DFT results

Calculations on Ge substituting for Al (site 1 of 2) in ScInAl2O6 (space group R3) (1 in 8) with r2SCAN meta-GGA (remark: doubtful: it includes the strain energy of another functional's geometry) yield a ΔE_sub of 6.3 eV.
Calculations on zinc on the copper site in copper diphosphide (space group No. 14) (1 in 8) with MACE-MPA-0+D3(BJ) (machine-learned potential) yield a ΔE_sub of 0.0 eV.
With DFT-LDA, we obtain for phosphorus on the sulfur site (site 2 of 2) in 4H-zinc sulphide (space group No. 186) (1 in 16) a ΔE_sub of 2.5 eV.
Calculations on cadmium on the aluminum site in rhombohedral aluminium fluoride (1 in 8) with DFT-LDA (remark: doubtful: it includes the strain energy of another functional's geometry) yield a ΔE_sub of 9.6 eV.
Calculations on sulfur on the nitrogen site (next to 2 Al) in In2Al2N3P (space group No. 8) (1 in 12) with DFT (PBE) (remark: doubtful: it includes the strain energy of another functional's geometry) yield a ΔE_sub of 0.1 eV.
With MACE-MPA-0 (machine-learned potential), we obtain for Ge substituting for P in zinc-blende BP (space group F-43m) (1 in 27) a ΔE_sub of 1.7 eV.
Calculations on antimony on the tellurium site (next to 1 Cd and 3 Hg) in CdHg2Te3 (space group No. 156) (1 in 12) with r2SCAN meta-GGA yield a ΔE_sub of 1.1 eV.
With r2SCAN+rVV10, we obtain for germanium on the silicon site (next to 4 Si) in SiSn (space group No. 156) (1 in 12) (remark: doubtful: it includes the strain energy of another functional's geometry) a ΔE_sub of -0.2 eV.
Calculations on potassium on the barium site in Ba2MgB6O12 (space group No. 148) (1 in 4) with WC (remark: doubtful: it includes the strain energy of another functional's geometry) yield a ΔE_sub of 5.2 eV.
Calculations on indium on the bismuth site in Ni2AsBi (space group No. 187) (1 in 8) with DFT (PBE) (remark: doubtful: it includes the strain energy of another functional's geometry) yield a ΔE_sub of -0.5 eV.
With MACE-MPA-0 (machine-learned potential), we obtain for gallium on the aluminum site (4-fold site) in θ-aluminum oxide (1 in 12) a ΔE_sub of 2.9 eV.
With PBE+D3(BJ), we obtain for phosphorus on the selenium site in HfSn2S5Se (space group No. 156) (1 in 4) a ΔE_sub of 1.7 eV.